DFT results

r2SCAN meta-GGA run on SiS₂ (silicon disulfide) (Pna2₁, orthorhombic) finished: cv at 298 K = 0.660 J g⁻¹ K⁻¹
r2SCAN+SOC run on Al₂GeSe (I4̄2d, tetragonal) finished: intrinsic carrier concentration ni at T = 900 K = 1.3e+16 cm^-3